We ran r²SCAN with HSE06 band edges on the point defect V<sub>Bi</sub> in Bi<sub>6</sub>ZnO<sub>7</sub>(PO<sub>4</sub>)<sub>2</sub> (space group C2, #5) (multiplicity 4, Wyckoff letter c, fractional position 0.07, 1.01, 0.92) (remark: further charges may be stable) and found that its number of unpaired spins in charge state +2 is 1, its number of unpaired spins in charge state +1 is 2 and its number of unpaired spins in charge state -3 is 0.00.